Calculated properties

At the HSE06-D3(BJ)//r2SCAN+rVV10 level, the reaction Al* + en(g) → Al(en)* (en = ethylenediamine) at a top Al atom (originally bonded to 6 F) on six-coordinate site of α-AlF3(01-12) (in-plane supercell area: 1.92 nm2) (remark: not checked against measurements) shows a ΔE_rxn for the ligand-uptake step of -3.79 eV.